Relaxed structures from a DFT study of the aqueous equilibrium [Hf(HPO4)(H2PO4)(OH)(H2O)3] ⇌ [Hf(HPO4)2(OH)(H2O)2]⁻ + H2O + H⁺; ligand, in any protonation state: phosphate

They can include metastable forms and fragments. Learned potentials proposed many of the starting structures.

A dissolved species (9 H, 1 Hf, 12 O and 2 P atoms, charge -1, singlet), relaxed in B3LYP-D4 in a continuum of water:
24
pbc="F F F"
Hf -0.613 -0.77 0.625
O 0.531 -1.955 -0.836
P 0.533 -0.965 -2.02
O -0.416 0.133 -1.463
O 1.873 -0.452 -2.463
O -0.185 -1.736 -3.226
O 1.079 0.511 0.943
P 1.803 1.707 0.309
O 2.379 2.707 1.239
O 0.738 2.412 -0.66
O 2.943 1.142 -0.643
O -2.435 -1.509 0.193
O -1.796 1.26 0.627
O -0.023 -2.335 1.783
O -1.152 -0.246 2.804
H 0.028 -1.385 -4.108
H 0.229 1.719 -1.164
H 2.603 0.518 -1.361
H -3.116 -1.038 -0.307
H -2.436 1.45 1.332
H -1.273 2.071 0.506
H 0.431 -3.057 1.327
H -1.006 0.659 3.126
H -0.717 -0.842 3.437

A dissolved species (11 H, 1 Hf, 13 O and 2 P atoms, charge -1, singlet), relaxed in B3LYP-D4 in a continuum of water:
27
pbc="F F F"
Hf -1.171 -0.148 0.442
O 0.851 -0.345 1.119
P 2.148 0.462 1.221
O 2.936 0.015 2.534
O 3.104 0.034 0.051
O 1.929 1.941 1.313
O -0.372 0.189 -1.526
P 0.682 -0.385 -2.499
O 0.313 0.207 -3.961
O 0.573 -1.9 -2.528
O 2.072 0.166 -2.242
O -2.958 0.491 -0.251
O -1.01 -2.175 -0.527
O -1.436 0.995 2.452
O -0.537 2.124 0.32
O -2.022 -1.403 1.821
H -0.422 2.299 -0.628
H -2.301 -2.303 1.609
H -1.669 1.936 2.415
H -3.05 1.137 -0.965
H -0.385 -2.215 -1.33
H -0.549 -0.097 -4.291
H -2.091 0.557 3.021
H 3.143 -0.934 2.585
H 0.378 2.222 0.711
H 2.674 0.078 -0.899
H -0.827 -2.946 0.031

A dissolved species (7 H, 1 Hf, 11 O and 2 P atoms, charge -1, singlet), relaxed in B3LYP-D4 in a continuum of water:
21
pbc="F F F"
Hf -0.048 -0.163 -0.37
O 2.067 0.111 0.04
P 2.332 -1.259 0.736
O 0.884 -1.832 0.703
O 3.255 -2.149 -0.237
O 3.02 -1.229 2.052
O -1.891 0.96 -0.741
P -1.222 2.269 -1.254
O -1.469 3.423 -0.157
O 0.272 1.832 -1.162
O -1.697 2.815 -2.551
O -0.379 0.775 1.72
O 0.093 -1.036 -2.149
O -1.737 -1.537 0.237
H 2.91 -2.231 -1.143
H -1.179 3.176 0.738
H 0.195 0.54 2.468
H -1.284 0.822 2.071
H 0.077 -1.983 -2.342
H -1.578 -2.156 0.969
H -2.618 -1.149 0.371

A dissolved species (9 H, 1 Hf, 12 O and 2 P atoms, charge -1, singlet), relaxed in B3LYP-D4 in a continuum of water:
24
pbc="F F F"
Hf -0.16 -0.07 -0.091
O 1.974 0.288 0.367
P 1.801 0.904 1.784
O 0.255 0.991 1.845
O 2.269 -0.212 2.857
O 2.579 2.134 2.092
O 0.465 0.704 -2.059
P -0.383 2.003 -2.036
O -0.993 1.872 -0.609
O -1.582 1.841 -3.105
O 0.299 3.281 -2.369
O -2.065 -0.008 1.234
O 1.115 -1.792 -1.019
O 0.105 -1.794 1.464
O -1.601 -1.157 -1.051
H -1.394 -1.574 -1.897
H -0.62 -1.897 2.103
H 0.911 -2.023 -1.94
H -2.903 0.019 0.744
H 1.778 -1.045 2.732
H 0.265 -2.673 1.081
H -2.093 1.023 -2.984
H -2.078 0.737 1.857
H 2.056 -1.552 -1.001

A dissolved species (7 H, 1 Hf, 11 O and 2 P atoms, charge -1, singlet), relaxed in B3LYP-D4 in a continuum of water:
21
pbc="F F F"
Hf 0.863 0.431 -0.59
O -1.009 -0.464 -0.511
P -2.166 -0.396 0.542
O -1.839 -1.237 1.751
O -2.501 1.064 0.785
O -3.428 -1.13 -0.146
O 1.163 0.645 1.506
P 1.749 -0.788 1.777
O 0.627 -1.63 2.516
O 3.008 -0.868 2.559
O 1.836 -1.257 0.279
O 2.239 1.572 -1.415
O -0.459 2.19 -0.334
O 0.883 -0.714 -2.514
H -0.325 -1.479 2.189
H -3.807 -0.63 -0.888
H 2.471 2.153 -2.149
H -1.319 1.919 0.144
H -0.109 2.989 0.092
H 0.414 -1.564 -2.571
H 1.707 -0.806 -3.021

A dissolved species (11 H, 1 Hf, 13 O and 2 P atoms, charge -1, singlet), relaxed in B3LYP-D4 in a continuum of water:
27
pbc="F F F"
Hf -0.031 0.104 -0.218
O -1.036 0.269 1.637
P -1.164 -0.487 2.988
O 0.359 -0.246 3.579
O -2.155 0.126 3.926
O -1.305 -1.98 2.73
O -0.925 -0.685 -1.999
P -0.933 -0.163 -3.45
O -1.556 1.3 -3.381
O 0.598 0.002 -3.857
O -1.649 -0.98 -4.462
O 1.601 0.076 -1.483
O 1.073 1.971 0.633
O -1.16 1.699 -0.878
O 1.675 -0.536 1.234
O -0.602 -2.02 0.26
H 2.47 0.409 -1.221
H -0.089 -2.769 -0.079
H 1.954 1.78 0.994
H -1.185 2.537 -0.397
H 2.066 -1.406 1.057
H 1.163 0.082 -3.015
H 0.535 -0.728 4.404
H 1.4 -0.532 2.184
H 1.192 2.704 0.006
H -1.461 1.653 -2.43
H -0.837 -2.18 1.238

A dissolved species (9 H, 1 Hf, 12 O and 2 P atoms, charge -1, singlet), relaxed in B3LYP-D4 in a continuum of water:
24
pbc="F F F"
Hf 0.87 0.319 0.144
O 1.083 -1.735 -0.094
P 0.726 -3.042 0.682
O -0.898 -3.06 0.43
O 0.955 -2.817 2.17
O 1.339 -4.268 0.086
O 0.108 0.928 -1.715
P -1.151 1.757 -2.046
O -2.428 1.035 -1.79
O -1.112 2.192 -3.57
O -1.01 3.109 -1.234
O -1.375 -0.328 0.429
O 0.232 2.135 0.855
O 2.782 0.717 -0.232
O 1.055 -0.266 2.273
H 3.186 1.59 -0.325
H -0.186 2.288 1.714
H -1.959 0.017 -0.286
H 0.485 0.149 2.939
H -0.557 2.916 -0.345
H -1.366 -3.74 0.943
H -1.46 -1.308 0.421
H 1.007 -1.286 2.391
H -0.325 2.699 -3.84

A dissolved species (7 H, 1 Hf, 11 O and 2 P atoms, charge -1, singlet), relaxed in B3LYP-D4 in a continuum of water:
21
pbc="F F F"
Hf 0.688 -1.23 -0.319
O -1.473 -0.625 -0.369
P -1.717 -0.903 1.13
O -0.393 -1.632 1.503
O -2.047 0.326 1.931
O -2.859 -2.005 1.328
O 0.958 0.774 0.457
P 0.417 2.166 0.129
O 0.239 2.38 -1.346
O -0.88 2.434 0.973
O 1.388 3.27 0.757
O 2.497 -1.748 0.339
O 0.747 -0.063 -2.224
O 0.418 -2.886 -1.399
H -0.215 -3.092 -2.099
H 3.027 -1.328 1.031
H 1.512 -0.162 -2.814
H -3.75 -1.638 1.461
H -1.344 1.612 1.366
H 0.596 0.92 -2.069
H 2.192 3.43 0.234

A dissolved species with 12 outer waters (31 H, 1 Hf, 23 O and 2 P atoms, charge -1, singlet), relaxed in B3LYP-D4 in a continuum of water:
57
pbc="F F F"
Hf 0.069 -0.063 -0.675
O 2.223 -0.046 -0.407
P 2.411 -1.485 0.146
O 0.928 -1.961 0.09
O 3.283 -2.347 -0.845
O 3.053 -1.552 1.506
O -1.653 1.259 -1.063
P -0.849 2.528 -1.506
O -1.21 3.747 -0.575
O 0.586 2.008 -1.189
O -1.089 2.951 -2.923
O -0.085 0.599 1.491
O 0.133 -0.731 -2.562
O -1.724 -1.307 -0.187
H 2.91 -2.359 -1.794
H -0.956 3.635 0.406
H 0.777 0.686 1.984
H -0.72 0.118 2.092
H -0.368 -0.308 -3.299
H -1.58 -2.024 0.472
H -2.5 -0.781 0.152
O 2.19 -2.309 -3.206
H 1.409 -1.706 -3.041
H 2.74 -1.847 -3.857
O -3.818 3.074 -3.591
H -4.016 2.148 -3.354
H -2.859 3.142 -3.387
O 1.439 -2.404 3.663
H 0.599 -2.644 3.234
H 2.009 -2.124 2.915
O -1.382 0.62 -4.463
H -1.216 1.495 -4.043
H -2.241 0.36 -4.072
O -3.622 0.34 -2.741
H -2.968 0.601 -2.051
H -4.09 -0.43 -2.386
O -0.803 -3.019 1.796
H -0.962 -3.974 1.741
H -0.023 -2.822 1.216
O 2.33 0.86 2.629
H 2.393 0.888 3.595
H 2.724 0 2.348
O -0.431 3.401 1.874
H -0.535 2.428 1.902
H 0.532 3.492 1.676
O -3.487 0.391 0.911
H -2.944 1.057 0.445
H -3.046 0.248 1.771
O 2.155 3.121 0.901
H 2.357 2.353 1.474
H 1.697 2.733 0.125
O 5.31 -3.034 1.998
H 4.501 -2.508 1.794
H 5.524 -3.479 1.165
O -1.838 -0.724 3.001
H -1.703 -0.661 3.959
H -1.569 -1.634 2.749

A dissolved species with 12 outer waters (31 H, 1 Hf, 23 O and 2 P atoms, charge -1, singlet), relaxed in B3LYP-D4 in a continuum of water:
57
pbc="F F F"
Hf 0.084 0.041 -0.119
O 2.262 0.209 0.083
P 2.557 -1.254 0.557
O 1.09 -1.775 0.556
O 3.358 -2.033 -0.566
O 3.294 -1.369 1.848
O -1.75 1.243 -0.231
P -1.111 2.564 -0.756
O -1.339 3.737 0.275
O 0.388 2.135 -0.719
O -1.641 2.997 -2.091
O -0.081 0.548 2.083
O 0.098 -0.557 -2.042
O -1.605 -1.371 0.256
H 2.791 -2.255 -1.371
H -0.802 3.633 1.132
H 0.375 -0.069 2.74
H -1.025 0.667 2.373
H -0.577 -0.231 -2.673
H -1.369 -2.328 0.362
H -2.315 -1.308 -0.448
O -0.521 -3.845 0.686
H 0.251 -3.225 0.677
H -0.42 -4.336 -0.163
O 1.677 -2.612 -2.524
H 1.054 -1.828 -2.445
H 2.027 -2.591 -3.428
O 0.22 3.404 2.352
H 1.035 3.637 1.842
H 0.237 2.426 2.392
O 1.17 -1.117 3.701
H 0.654 -1.954 3.624
H 1.983 -1.266 3.167
O 0.13 -4.834 -1.829
H 0.672 -4.066 -2.127
H -0.594 -4.891 -2.471
O 4.219 2.036 0.694
H 3.542 1.352 0.473
H 4.492 1.826 1.6
O -0.382 -3.44 3.495
H -1.27 -3.256 3.838
H -0.526 -3.714 2.565
O -2.693 1.125 2.352
H -3.282 0.367 2.483
H -2.594 1.207 1.376
O -2.068 0.614 -3.421
H -2.276 0.708 -4.362
H -1.974 1.531 -3.062
O 2.174 3.902 0.488
H 2.979 3.352 0.626
H 1.595 3.324 -0.057
O -1.504 5.619 -2.885
H -1.542 4.681 -2.578
H -1.132 6.103 -2.133
O -3.416 -1.079 -1.684
H -3.608 -1.899 -2.164
H -2.988 -0.486 -2.347

A dissolved species with 12 outer waters (35 H, 1 Hf, 25 O and 2 P atoms, charge -1, singlet), relaxed in B3LYP-D4 in a continuum of water:
63
pbc="F F F"
Hf -1.606 -0.43 -0.235
O 0.262 -0.206 0.817
P 1.474 0.731 0.799
O 2.137 0.673 2.223
O 2.591 0.143 -0.156
O 1.137 2.145 0.407
O -0.355 -0.115 -1.902
P 0.696 -0.659 -2.88
O 0.136 -0.293 -4.336
O 0.829 -2.169 -2.742
O 2.025 0.078 -2.709
O -3.268 -0.198 -1.395
O -1.301 -2.448 -1.203
O -2.545 0.688 1.533
O -1.453 1.874 -0.467
O -2.182 -1.805 1.222
H -1.457 2.199 -1.408
H -1.985 -2.745 1.105
H -2.463 1.67 1.697
H -4.002 0.391 -1.174
H -0.512 -2.494 -1.818
H -0.837 -0.074 -4.304
H -2.394 0.26 2.397
H 1.831 -0.122 2.821
H -0.572 2.148 -0.117
H 2.385 0.179 -1.152
H -1.284 -3.27 -0.654
O -1.271 2.839 -2.978
H -0.287 2.785 -2.92
H -1.569 2.055 -3.482
O 2.712 -2.75 -0.776
H 2.899 -1.842 -0.474
H 2.037 -2.614 -1.485
O 1.709 2.672 4.203
H 1.944 2.001 3.528
H 2.544 3.119 4.41
O 1.056 -2.942 1.424
H 0.636 -2.081 1.225
H 1.718 -3.026 0.696
O 1.356 -1.261 3.678
H 1.464 -2.023 3.071
H 0.371 -1.155 3.736
O -0.913 -4.547 0.455
H -1.448 -4.991 1.13
H -0.181 -4.083 0.937
O -2.424 0.431 -3.952
H -2.78 0.16 -3.064
H -3.153 0.341 -4.584
O 1.45 2.761 -2.362
H 1.352 2.685 -1.389
H 1.728 1.85 -2.614
O 0.194 3.962 2.235
H 0.537 3.357 1.536
H 0.667 3.648 3.039
O -2.414 3.248 2.277
H -2.867 3.856 1.673
H -1.463 3.544 2.276
O 4.333 -1.379 -3.075
H 4.184 -2.071 -2.409
H 3.516 -0.83 -3.007
O -1.378 -0.996 3.607
H -1.884 -1.426 4.312
H -1.66 -1.446 2.755

A dissolved species with 12 outer waters (35 H, 1 Hf, 25 O and 2 P atoms, charge -1, singlet), relaxed in B3LYP-D4 in a continuum of water:
63
pbc="F F F"
Hf -0.681 -0.454 0.216
O 1.248 -0.93 0.926
P 2.677 -0.391 0.778
O 3.541 -1 1.936
O 3.371 -0.987 -0.5
O 2.699 1.123 0.765
O 0.345 0.082 -1.541
P 0.997 -0.302 -2.882
O 0.465 0.785 -3.931
O 0.534 -1.692 -3.307
O 2.51 -0.155 -2.811
O -2.373 0.484 -0.477
O -0.746 -2.239 -1.105
O -1.077 0.263 2.373
O 0.092 1.755 0.501
O -1.706 -1.993 1.242
H -0.082 2.316 -0.302
H -2.337 -1.655 1.895
H -0.83 1.161 2.71
H -2.77 1.254 -0.047
H -0.351 -2.161 -2.024
H -0.472 1.06 -3.7
H -0.866 -0.369 3.079
H 3.009 -1.114 2.818
H 1.081 1.676 0.572
H 3.044 -0.642 -1.406
H -1.564 -2.794 -1.119
O -1.955 1.489 -3.042
H -2.739 1.179 -3.553
H -2.069 1.074 -2.151
O -0.289 2.757 3.023
H -0.139 2.765 2.052
H -0.972 3.421 3.204
O 0.028 -2.804 3.245
H -0.56 -3.137 3.939
H -0.571 -2.567 2.492
O 1.732 1.431 4.517
H 2.512 1.783 4.024
H 0.973 1.873 4.086
O -4.293 -1.01 -1.667
H -5.137 -0.824 -1.227
H -3.621 -0.447 -1.192
O 3.295 2.294 -1.714
H 3.042 1.5 -2.235
H 3.134 1.993 -0.795
O -3.158 -3.375 -0.591
H -3.669 -2.643 -1.003
H -2.773 -2.956 0.221
O 2.148 -1.23 4.059
H 1.876 -0.294 4.245
H 1.333 -1.72 3.792
O 2.289 -3.745 -2.921
H 1.656 -3 -3.079
H 2.001 -4.444 -3.527
O 3.761 2.407 2.908
H 4.64 2.037 3.077
H 3.438 1.941 2.096
O -0.391 3.346 -1.632
H -1.007 2.883 -2.237
H -0.853 4.158 -1.373
O -4.158 0.243 -4.141
H -4.957 0.778 -4.268
H -4.303 -0.237 -3.289

A dissolved species with 12 outer waters (37 H, 1 Hf, 26 O and 2 P atoms, charge -1, singlet), relaxed in B3LYP-D4 in a continuum of water:
66
pbc="F F F"
Hf -0.801 -0.291 0.384
O 1.227 0.064 0.958
P 2.411 1.023 0.865
O 3.517 0.59 1.895
O 3.186 0.803 -0.491
O 1.977 2.46 1.043
O -0.412 0.443 -1.547
P 0.512 0.375 -2.785
O -0.224 1.177 -3.95
O 0.713 -1.083 -3.181
O 1.816 1.136 -2.569
O -2.774 0.483 0.353
O 0.48 -2.039 -0.655
O -1.054 0.393 2.719
O -0.687 2.02 0.731
O -0.932 -1.918 1.689
H -1.035 2.628 0.031
H -0.933 -2.808 1.313
H -1.899 0.904 2.83
H -3.391 -0.242 0.175
H 0.707 -1.825 -1.596
H -1.191 0.922 -4.091
H -1.17 -0.434 3.215
H 3.17 0.355 2.832
H 0.241 2.316 0.887
H 2.618 0.924 -1.356
H 1.314 -2.311 -0.179
O -2.213 -1.772 -0.83
H -2.042 -2.716 -0.627
H -2.114 -1.747 -1.818
O -1.051 -4.338 -0.767
H -0.896 -4.878 0.022
H -0.347 -3.649 -0.747
O -1.799 -2 -3.501
H -0.825 -1.793 -3.48
H -1.887 -2.914 -3.808
O 2.531 0.002 4.189
H 2.006 -0.792 3.917
H 1.89 0.753 4.205
O 1.38 3.642 -1.542
H 1.549 2.796 -2.021
H 1.596 3.404 -0.617
O -3.426 1.682 2.602
H -3.311 2.64 2.519
H -3.296 1.316 1.677
O -3.309 1.867 -1.902
H -3.121 1.369 -1.056
H -4.197 2.238 -1.793
O 1.302 -2.221 3.172
H 0.446 -2.086 2.673
H 1.135 -2.957 3.779
O 0.838 2.157 3.77
H 0.127 1.57 3.426
H 1.274 2.479 2.957
O 2.567 -2.962 0.743
H 3.371 -2.459 0.478
H 2.318 -2.669 1.646
O -1.389 3.794 -1.2
H -1.95 3.167 -1.704
H -0.465 3.723 -1.532
O -2.749 0.499 -4.196
H -3.054 0.921 -3.355
H -2.615 -0.451 -3.986
O 4.661 -1.575 -0.418
H 4.218 -0.701 -0.492
H 5.461 -1.403 0.101

A dissolved species with 12 outer waters (37 H, 1 Hf, 26 O and 2 P atoms, charge -1, singlet), relaxed in B3LYP-D4 in a continuum of water:
66
pbc="F F F"
Hf -0.306 -0.554 0.233
O 1.537 -0.4 1.318
P 2.97 0.018 0.965
O 3.81 0 2.3
O 3.669 -1.116 0.128
O 3.021 1.356 0.274
O 0.849 -0.246 -1.49
P 1.573 -0.924 -2.676
O 1.726 0.226 -3.785
O 0.704 -2.042 -3.239
O 2.985 -1.333 -2.3
O -1.962 0.594 -0.353
O 0.849 -2.629 0.12
O -0.978 0.44 2.239
O 0.382 1.781 0.232
O -1.408 -1.986 1.331
H 0.011 2.246 -0.554
H -2.102 -1.561 1.855
H -1.25 1.375 2.214
H -2.686 0.083 -0.74
H 0.749 -3.302 -0.603
H 0.836 0.649 -4.02
H -0.491 0.263 3.082
H 3.336 0.529 3.036
H 1.367 1.764 0.111
H 3.394 -1.174 -0.876
H 1.804 -2.504 0.231
O -1.314 -1.815 -1.489
H -1.708 -2.673 -1.191
H -0.63 -2.027 -2.183
O 3.246 2.255 -2.346
H 2.749 1.626 -2.902
H 3.178 1.883 -1.438
O 0.15 -2.848 3.383
H -0.423 -2.596 2.607
H -0.371 -3.491 3.887
O -2.602 -0.518 -3.651
H -2.272 -0.938 -2.827
H -3.376 -0.003 -3.375
O 0.818 -4.388 -1.941
H -0.037 -4.826 -2.067
H 0.8 -3.603 -2.551
O 2.452 1.321 4.068
H 1.965 2.012 3.555
H 1.749 0.671 4.302
O 0.329 -0.384 4.469
H 0.298 -1.336 4.177
H -0.161 -0.344 5.304
O -0.607 1.329 -4.284
H -1.299 0.638 -4.15
H -0.751 1.932 -3.517
O 0.956 3.166 2.613
H 0.632 2.719 1.799
H 0.155 3.379 3.114
O -2.552 2.645 1.266
H -3.416 2.523 1.686
H -2.448 1.873 0.639
O -2.262 -3.988 -0.162
H -2.008 -3.313 0.534
H -3.227 -4.058 -0.114
O -1.098 2.633 -1.915
H -1.57 3.438 -1.605
H -1.562 1.879 -1.469
O -2.379 4.696 -0.557
H -2.528 4.028 0.158
H -3.265 4.945 -0.859
